Simulation summary

## Cd4S3Se [Pc]
Stillinger-Weber (force field) results
ΔE vs. Pmn21 order: 1.036 meV per atom

## Mg2TiSiN4 [Pmc21]
PBEsol results
ΔE vs. Pmn21 order: -13.66 meV per atom

## MgHF [I41md]
PBEsol results
ΔE vs. Pmn21 order: -2.370 meV per atom